- a free-standing (011) film of 8 cation layers cut from antipolar orthorhombic (Pbca) HfO2, indexed on a 10.0 × 5.2 × 5.0 Å cell, with 6 H2O taken up on each face per 72 Å² cell: r2SCAN on r2SCAN+rVV10 geometries (remark: the same calculation in r2SCAN+rVV10 missed its lab check) surface energy (mean of both faces, relative to the crystal and free H2O at 0 K) -0.16 J/m², energy change from the bare film (per H2O taken up, negative if favorable) -1.568 eV
- polar Pca2₁ Hf0.5Zr0.5O2 containing Sr on 3.12% of cation sites together with compensating O-site vacancies on 1.56% of O sites, (001) film, ε_xx = ε_yy = -1%, single SQS cell (Zr16Hf15SrO63), lowest unconstrained switching pathway found, 32 f.u. switched: HSE06 on r2SCAN+rVV10 geometries (remark: not checked against measurements) switching barrier 33.7 meV per formula unit
- amorphous In-Ga-O with In:Ga = 3:1, In atom (bonded to 5 O and 1 H; to 5 O without the defect; 1.88 Å from the defect) at interstitial H (charge -1; as H on metal; nearest metals In at 1.8 Å, In at 1.9 Å, In at 3.0 Å, In at 3.1 Å and In at 3.1 Å): HSE06 on r2SCAN geometries (remark: such values missed their lab check, which had only other elements; a learned potential made the glass; usually not the lowest form at this charge) quadrupole coupling C_Q of ¹¹⁵In -247 MHz
- the product complex of the gas-phase protolysis Si(OCH3)4 + N2H4 → Si(NHNH2)(OCH3)3 + CH3OH, singlet: PW6B95-D3(BJ)//ωB97X-D3(BJ) (remark: not checked against measurements) enthalpy at 298 K relative to the separated reactants 22.9 kJ/mol
- hydroxylated α-cristobalite SiO2(101) (single silanols, 4.9 OH/nm²), reaction Ge-O-H* + ZnEt2 → Ge-O-ZnEt* + C2H6 (next cycle's ligand exchange; following O-H* + GeCl4 → O-GeCl3* + HCl and then O-GeCl3* + H2O → O-GeCl2(OH)* + HCl and then O-GeCl2(OH)* + H2O → O-GeCl(OH)2* + HCl and then O-GeCl(OH)2* + H2O → O-Ge(OH)3* + HCl; the grafted Ge is bonded to one O of the surface), calculated in a cell of 1.63 square nanometers: RPBE//r2SCAN+rVV10 (remark: not checked against measurements) adsorption energy before reaction (negative if bound) 0.51 eV, reaction energy (from the separated reactants to the separated products, at the best site found) -0.80 eV
- solid Mo(C12H10N3)2(NtBu)2 (C12H10N3 has SMILES c1ccc(N=N[N-]c2ccccc2)cc1), molecular crystal, sp. gr. P21/c, Z(primitive) = 4: r2SCAN-D4//rev-vdW-DF2 (remark: the same calculation in rev-vdW-DF2 missed its lab check on differences between like compounds) static sublimation energy (no vibrations) 165.5 kJ/mol, sublimation enthalpy at 298 K (estimated as the static energy minus 2RT) 160.5 kJ/mol, D4 dispersion part of the static sublimation energy 119.0 kJ/mol
- the reaction Ru(cymene)(chd)* → Ru(chd)* + cymene* on Ru(10-15) precovered with 0.6 cymene per nm², 1.69 nm² cell, chd: 1,3-cyclohexadiene, cymene: p-cymene: harmonic transition-state theory on r2SCAN+rVV10//rev-vdW-DF2 (remark: the same calculation in rev-vdW-DF2 missed its lab check on clean surfaces' barriers; an adsorbate's ring lies on the surface, and has nearly left its metal; it may split as it lands; the barrier may be far too high, as the path may not begin at the reactant's lowest pose; the search may have missed a lower arrangement of the layer; may be too fast, as any rise to the separated fragments isn't counted) log10 of the forward rate constant in s⁻¹ (200 °C) 4.3, log10 of the forward rate constant in s⁻¹ (300 °C) 5.8, log10 of the forward rate constant in s⁻¹ (400 °C) 6.8
- wurtzite AlN, complex of a Ga-on-Al substitution and an Al vacancy, M_tot = 1 μ_B at q = -2, M_tot = 0 μ_B at q = -3, metastable state at q = -2: HSE06 (remark: such energies were too low in their lab check) vertical emission energy if radiative (electron capture at charge -2) 1.95 eV, vertical photoionization energy (electron release from charge -3) 3.44 eV, vertical emission energy if radiative (hole capture at charge -3) 2.15 eV, vertical photoionization energy (hole release from charge -2) 3.64 eV